First-principles data

Within r2SCAN+rVV10, the reaction O-H* + Hf(NMe2)4 → O-Hf(NMe2)3* + HNMe2 (first ligand exchange) on hydroxylated (-111) surface of monoclinic HfO2, bearing 2.3 terminal and 2.3 bridging OH groups per square nanometre (1.31 nm² slab cell) is found to have a d(Hf-O) of the new bond, product of 1.91 angstrom.
The band of the O-H stretch of OH bonded to two Al (the lower in wavenumber of 2 such; 2 modes per cell) at the reacting site before the step O-H* + Hf(MeCp)2Me(OMe) → O-Hf(MeCp)2(OMe)* + CH4 on hydroxylated alpha-Al2O3 (0001) carrying 15.3 × 10¹⁴ bridging OH/cm² (lateral cell size 1.4 nm²) was studied in PBEsol, where its average length of the stretching bonds equals 0.973 angstrom.